First-principles data

r²SCAN with semicore states gives a Zn atom (bonded to 4 O at 1.88 to 2.08 Å) in amorphous InGaZnO4 of low density (4.75 g/cm³) (defect-free, quenched sample 7) (remark: such values missed their lab check; a learned potential made the glass) a nuclear quadrupole coupling constant C_Q of ⁶⁷Zn of -26.2 MHz.